{"formula": "non-crystalline InGaZnO4", "case": "O vacancy holding one H (charge 0; as H on metal; the missing O was bonded to 1 Ga and 2 Zn; nearest metals Ga at 1.7 Å, Zn at 2.1 Å, In at 2.6 Å, Zn at 3.0 Å and Zn at 3.4 Å)", "xc": "HSE06", "remark": "not checked against measurements; a learned potential made the glass", "ΔE vs. the mean of the q+1 and q−1 charge states (state q never stable if ΔE > 0) [eV]": 1.89}